First-principles data

Formula & Space group & System & Theory & Remark & VBM depth below vacuum [eV] & measured \\
\hline
1T-PdSe2 & P-3m1 & sheet, 1 layer & HSE06+D3(BJ) & - & 5.79 & - \\
Au₂ZnAt₄ & I4̄2m & (101) surface plane, 5.7 Å film & HSEsol & - & 5.81 & - \\
RbC & Pnma & (010) surface plane, 7.0 Å film & AM05 & - & 2.51 & - \\
gallium phosphide & R3̄m & (0001) surface plane, 6.4 Å film & DFT-HSE06 & - & 5.25 & GaP (F-43m): ionisation energy 5.83 eV (photothreshold) \\
IrBiS & Pca2₁ & (100) surface plane, 9.2 Å film & HISS+SOC & - & 4.89 & - \\
ordered Mg₀.₅Cd₀.₂₅Hg₀.₂₅Te & P3m1 & (112̄0) surface plane, 4.6 Å film & vdW-DF2 & - & 5.60 & - \\
ThOI₂ & R3m & nanosheet, 2 layers & r2SCAN+D3(BJ)-ATM & - & 6.06 & - \\
Rb₂PdH₄ & P4₂/mnm & (100) surface plane, 8.7 Å film & AM05 & - & 4.12 & - \\
Zr2TiS6 & C2/m & sheet, 2 layers & DFT (LDA) & - & 6.38 & - \\
ScNbPt₂Sn₂ & Pmn2₁ & (100) surface plane, 8.8 Å film & rev-vdW-DF2 & - & 4.35 & - \\
Li2ZnSiS4 & I-4 & (100) surface, 5.5 Å film & DFT-r2SCAN & - & 6.06 & - \\
ScInN2 & P3m1 & (11-20) surface, 5.3 Å film & r2SCAN+D3(BJ)-ATM & - & 4.59 & - \\
Ge₆TeSe₅ & Cm & (010) surface plane, 17.8 Å film & rev-vdW-DF2 & - & 5.02 & - \\
CoC4N2H4Cl2 & - & As substituting for C in a sheet, 1 in 8 & DFT-r2SCAN & doubtful: the run may have ended in a false, metastable or unconverged electronic or spin state & 4.55 & - \\
SrCaMgAsSb & Cmc2₁ & (100) surface plane, 6.7 Å film & DFT-r2SCAN & - & 3.74 & - \\
SrMg3SnN4 & Cm & (010) surface, 6.9 Å film & optPBE-vdW & - & 4.18 & - \\
ZnGa₄As₄S & R3m & (112̄0) surface plane, 4.0 Å film & DFT-HSE06 & - & 5.75 & - \\
CaMgP₂Se₆ & R3 & nanosheet, 1 layer & r2SCAN+D3(BJ) & - & 6.49 & - \\
TiPtSe4 & C2/m & sheet, 1 layer & optB88-vdW & - & 5.43 & - \\
BaHfSe₃ & Cmcm & (001) surface plane, 13.0 Å film & DFT-HSE06 & - & 5.01 & - \\
corundum-type In2O3 & R-3c & (11-20) surface, 5.5 Å film & r2SCAN+rVV10 & - & 6.75 & In2O3 (Ia-3): ionisation energy 8.15 eV \\
SbSeCl & P2₁/m & nanosheet, 2 layers & HSE12s & - & 6.55 & - \\
rubidium silver bismuth chloride & I4/m & (100) surface plane, 7.3 Å film & DFT-r2SCAN & - & 6.57 & - \\
monocalcium aluminate & P2₁/m & (010) surface plane, 5.7 Å film & DFT (LDA) & - & 5.69 & - \\